According to r²SCAN with HSE06 band edges, Al_Mg in SrMg₂N₂ (space group P3̄m1) (in the growth that favours it most) has a ΔEf(q = +1) with the Fermi energy at the VBM of -1.31 eV and a ΔEf(q = 0) with the Fermi energy at the VBM of 1.59 eV.
According to r2SCAN meta-GGA, the (110) facet of TiNbFe₄ (space group F4̄3m) (terminated by half a plane of Fe over TiNbFe₂) has a WF of 4.07 eV.